Computed values

| Compound | Symmetry | Method | Remark | Formation energy [eV per atom] |
|---|---|---|---|---|
| monoclinic Ga8P5As3 | Pm, #6 | DFT (PBE) | - | -0.38 |
| trigonal Ga3As2Sb | P3m1, #156 | DFT (PBE) | - | -0.25 |
| trigonal Mo2Nb2CAs3 | P3m1, #156 | SCAN | doubtful: it includes the strain energy of another functional's geometry | -0.31 |
| monoclinic WNbS2Se2 | Cm, #8 | PET-MAD-S 1.6 (machine-learned potential) | doubtful: it includes the strain energy of another functional's geometry | -0.93 |
| orthorhombic ZrHf3O8 | Pmm2, #25 | DFT (PBE) | - | -3.49 |
| monoclinic HfZrSiTa | Pm, #6 | DFT (PBEsol) | - | -0.28 |
| NdAuAl | P63/mmc | DFT (PBEsol) | - | -0.68 |
| orthorhombic SnPbTi2O6 | Pmm2, #25 | DFT (PBE) | - | -1.70 |